Simulation summary

HSE06@PBE predicts that the (100) surface of Ga6P5As [C2] (17.6 Å film) has a valence band maximum below the vacuum level of 5.6 eV.
LDA predicts that the (100) surface of Al2O3 [Pbcn] (3.5 Å film) has a valence band maximum below the vacuum level of 6.4 eV.
PBE predicts that the (110) surface of γ-CuBr [F-43m] (12.1 Å film) has a valence band maximum below the vacuum level of 5.2 eV.
HSE06@PBE gives body-centered tetragonal zinc monoxide(110) surface (5.9 Å thick film) a valence band maximum below the vacuum level of 7.9 eV. Experiment gives ZnO (P63mc) an ionisation energy of 7.3 eV (n-type, photoelectric emission).
MS2 gives a (110) surface slab of InN (indium mononitride) (around 11 angstroms thick, outermost indium swapped out for aluminum) a valence band maximum below the vacuum level of 5.3 eV.
PBE gives the (11-20) surface of InAl2Sb3 [P3m1] (9.0 Å film) a valence band maximum below the vacuum level of 4.8 eV.
HSE06@PBE gives Si2Sn(11-20) surface [P3m1, No. 156] (slab thickness 8.2 Å, H-passivated) a valence band maximum below the vacuum level of 5.0 eV.
r²SCAN predicts that a (001)-oriented surface of HfGeO4 (hafnium germanate) [I41/a, No. 88] (10.6 Å thick film) has a valence band maximum below the vacuum level of 7.9 eV.
PBEsol predicts that the (11-20) surface of NaNbO3 [R3c] (8.2 Å film) has a valence band maximum below the vacuum level of 7.1 eV.
HSE06 gives Mg2O3Zn(001) surface [Immm, No. 71] (13.6 Å thick film) a valence band maximum below the vacuum level of 5.5 eV.
PBE predicts that the (100) surface of Cd4ZnTe5 [Imm2] (4.6 Å film) has a valence band maximum below the vacuum level of 5.4 eV.
PBE+D3(BJ) predicts that an ultrathin sheet of GaInSe2 [R3m, No. 160] (2-layer-thick film) (remark: doubtful) has a valence band maximum below the vacuum level of 5.7 eV.
PBEsol predicts that O4RuW(100) surface [P-421m, No. 113] (4.8 Å thick film) has a valence band maximum below the vacuum level of 5.1 eV.
PBE predicts that Ge5Si(010) surface [Imm2, No. 44] (slab thickness 6.0 Å, H-passivated) has a valence band maximum below the vacuum level of 4.8 eV.
PBEsol+D3 predicts that the (001) surface of NaAsF6 [Fm-3m] (4.0 Å film) has a valence band maximum below the vacuum level of 9.3 eV.
PBE gives the (11-20) surface of BeMgO2 [P3m1] (9.1 Å film) a valence band maximum below the vacuum level of 5.4 eV.
MS2 gives the (010) surface of Ge2STe [Cm] (4.0 Å film) a valence band maximum below the vacuum level of 5.2 eV.
LDA predicts that an ultrathin sheet of HfSSe [P3m1, No. 156] (1-layer) (remark: doubtful) has a valence band maximum below the vacuum level of 5.8 eV.
HSE06@PBE gives an ultrathin sheet of Janus SSeSn [P3m1, No. 156] (5-layer-thick film) (remark: doubtful) a valence band maximum below the vacuum level of 6.8 eV.
PBEsol+D3(BJ) predicts that AsGa3Sb2(100) surface [I-4m2, No. 119] (4.2 Å thick film) has a valence band maximum below the vacuum level of 4.7 eV.
PBE0@PBE predicts that rock-salt lead monoselenide(001) surface (15.4 Å thick film) has a valence band maximum below the vacuum level of 5.0 eV.
PBE0@PBE predicts that an ultrathin sheet of PdPtSe2Te2 (remark: doubtful) has a valence band maximum below the vacuum level of 6.0 eV.
r²SCAN gives the (111) surface of vacancy-ordered double perovskite Cs2SnCl6 [Fm-3m] (18.6 Å film) a valence band maximum below the vacuum level of 7.1 eV.
PBE+D3(BJ) gives a sheet of Sb2OTe2 [C2/m] (2 layers) a valence band maximum below the vacuum level of 4.5 eV.